First-principles data

r2SCAN with spin–orbit coupling gives OsLu3 in Pnma (r2SCAN cell and atomic positions, with b > a > c) a product of bulk resistivity and electron mean free path for current along a, with constant mean free path of 43.7 ×10⁻¹⁶ Ω m², a ρλ along the b axis at constant λ of 35.0 ×10⁻¹⁶ Ω m², a ρ₀λ product along c (constant mean free path approximation) of 40.5 ×10⁻¹⁶ Ω m² and a ratio λ/⟨σ⟩ of mean free path to direction-averaged conductivity (constant λ) of 39.4 ×10⁻¹⁶ Ω m².